MoZn4In7Sn4Sb15I [P1] by r2SCAN+rVV10 => magnetic moment 0.00 μB per atom
TlAcTe$_2$ [R$\bar{3}$m] by DFT-HSE06 => calculated E$_g$ 1.73 eV
Sr$_2$LaAlO$_5$ [Pbcm] by DFT-HSE06 => calculated smallest direct gap 5.57 eV, theoretical density 5.40 g/cc, energy above the convex hull of competing phases 21 meV per atom
Li$_2$Mo$_3$S$_4$ [P$\bar{1}$] by DFT-r2SCAN => volume 16.5 Å³ per atom